{"compound": "amorphous multicomponent oxide with In, Ga and Zn cations in a mole ratio of 2:1:1", "system": "O atom (bonded to 3 In and 1 Zn; 3.30 Å from the defect) at an O vacancy (charge +2; the missing O was bonded to 2 In, 1 Ga and 1 Zn; nearest metals Zn at 2.2 Å, Ga at 2.4 Å, In at 2.4 Å, In at 2.6 Å and Zn at 3.5 Å)", "method": "HSE06 on r²SCAN geometries", "remark": "such values missed their lab check; a learned potential made the glass", "¹⁷O NMR quadrupolar coupling parameter C_Q [MHz]": -2.41}
{"compound": "a-InGaZnO4 at a low density of 4.75 g/cm³", "system": "O atom (neighbours Zn at 1.86 Å (which has 3 O), Zn at 1.90 Å (4 O), In at 2.16 Å (6 O); 2.95 Å from the defect) at an O vacancy holding one H (charge -1; as H on metal; the missing O was bonded to 1 In and 2 Ga; nearest metals Ga at 1.6 Å, Ga at 1.8 Å, In at 2.3 Å, Zn at 3.2 Å and Zn at 3.2 Å)", "method": "LAK on r²SCAN geometries", "remark": "such values missed their lab check; a learned potential made the glass; metals trap two of the electrons, and in HSE06 such forms are almost never as stable as charge +1", "¹⁷O NMR quadrupolar coupling parameter C_Q [MHz]": -2.07, "asymmetry parameter η of the electric field gradient tensor": 0.67}